[r2SCAN] amorphous Ga-Zn oxide (Ga:Zn = 1:1), Ga atom (neighbours O at 1.79, 1.83, 1.89 and 1.99 Å; nearest metal Zn at 2.76 Å; 2.69 Å from the defect) at an O vacancy (charge +2; the missing O was bonded to 2 Ga and 1 Zn; nearest metals Ga at 1.8 Å, Zn at 2.5 Å, Ga at 2.6 Å, Ga at 2.7 Å and Ga at 3.4 Å) (remark: such values missed their lab check; a learned potential made the glass; includes a lasting rearrangement of the glass): ⁷¹Ga quadrupolar coupling constant C_Q = -17.3 MHz, EFG asymmetry parameter η = 0.43
[HSE06 on r²SCAN geometries] amorphous In-Ga-Zn-O (In:Ga:Zn = 1:3:6), Ga atom (bonded to 4 O; 3.90 Å from the defect) at an O vacancy (charge 0; the missing O was bonded to 1 Ga and 3 Zn; nearest metals Zn at 1.5 Å, Ga at 2.2 Å, Zn at 2.4 Å, Zn at 2.6 Å and Ga at 3.1 Å) (remark: such values missed their lab check; a learned potential made the glass; it may ionize in a larger cell): ⁷¹Ga quadrupolar coupling constant C_Q = 12.2 MHz
[HSE06 on r²SCAN geometries] amorphous In-Ga-Zn-O (In:Ga:Zn = 2:3:1), Ga atom (bonded to 4 O; 3.36 Å from the defect) at an O vacancy with one H 2.5 Å away (charge -1; as H on metal; the missing O was bonded to 2 Ga and 1 Zn; the metals nearest to the vacant site are Ga at 1.4 Å, Zn at 1.6 Å, Ga at 2.9 Å, Ga at 3.4 Å and Zn at 3.4 Å) (remark: such values missed their lab check; a learned potential made the glass; metals trap two of the electrons, and in HSE06 such forms are almost never as stable as charge +1): ⁷¹Ga quadrupolar coupling constant C_Q = -18.4 MHz
[r2SCAN] amorphous Ga2O3, Ga atom (bonded to 4 O at 1.82 to 1.88 Å) (the lower in coupling of 2 such), defect-free, quenched sample 6 (remark: such values missed their lab check; a learned potential made the glass; the sign means little, as η is near 1): ⁷¹Ga quadrupolar coupling constant C_Q = -11.4 MHz, EFG asymmetry parameter η = 0.92
[HSE06 on r²SCAN geometries] amorphous gallium zinc oxide with an atomic Ga:Zn ratio of 5:1, Ga atom (bonded to 5 O at 1.84 to 2.00 Å), sample 8, generated by quenching, no defect introduced (remark: such values missed their lab check; a learned potential made the glass; the sign means little, as η is near 1): ⁷¹Ga quadrupolar coupling constant C_Q = -9.7 MHz
[HSE06 on r²SCAN geometries] amorphous In-Ga-Zn oxide (In:Ga:Zn = 1:4:1), Ga atom (neighbours O at 1.84, 1.92, 1.95 and 2.11 Å; H at 1.66 Å; nearest metal Ga at 2.86 Å; 1.66 Å from the defect) at interstitial H (charge -1; as H on metal; nearest metals Ga at 1.7 Å, Zn at 1.9 Å, Ga at 2.5 Å, Ga at 2.6 Å and Ga at 3.2 Å) (remark: such values missed their lab check; a learned potential made the glass; usually not the lowest form at this charge): ⁷¹Ga quadrupolar coupling constant C_Q = -20.7 MHz, EFG asymmetry parameter η = 0.62
[HSE06 on r²SCAN geometries] amorphous indium gallium oxide with an atomic In:Ga ratio of 1:1, Ga atom (bonded to 4 O; 2.84 Å from the defect) at an O vacancy (charge +2; the missing O was bonded to 1 In and 2 Ga; nearest metals Ga at 2.2 Å, Ga at 2.3 Å, In at 2.5 Å, Ga at 2.8 Å and Ga at 3.6 Å) (remark: such values missed their lab check; a learned potential made the glass): ⁷¹Ga quadrupolar coupling constant C_Q = 8.3 MHz
[r2SCAN] amorphous In-Ga-Zn-O (In:Ga:Zn = 1:1:4), Ga atom (with a share of the trapped electrons; neighbours O at 1.91, 1.93 and 1.95 Å; nearest metal Zn at 2.52 Å; 2.56 Å from the defect) at interstitial H (charge -1; as a hydroxyl; nearest metals Zn at 2.4 Å, Ga at 2.6 Å, Zn at 2.6 Å, Ga at 2.7 Å and Zn at 2.8 Å) (remark: such values missed their lab check; a learned potential made the glass; the structure isn't a minimum in HSE06; it may ionize in a larger cell; metals trap two of the electrons, and in HSE06 such forms are almost never as stable as charge +1; includes a lasting rearrangement of the glass): ⁷¹Ga quadrupolar coupling constant C_Q = -26.5 MHz, EFG asymmetry parameter η = 0.47